Simulation summary

According to TPSS, LaY3C8 (Immm) (remark: doubtful: it includes the strain energy of another functional's geometry) has an energy relative to the composition-weighted average of YC2 and LaC2 in their I4/mmm forms of 28.61 meV atom⁻¹.